SiSn in Ama2, As substituting for Si (3-fold site), 1 in 16
functional: DFT (r2SCAN)
density of states within about 0.4 eV of the Fermi level: 0.362 states/eV per atom

trigonal AlGa5N6 in P31m, #157, C_N defect (site 3 of 3), 5.56% C-doped
functional: PBEsol+D3
remark: doubtful: the moment doesn't fit the electron count, so bands are partly filled on this k-mesh
net spin moment of the cell: 0.783 μB
largest spin moment on one atom: 0.229 μB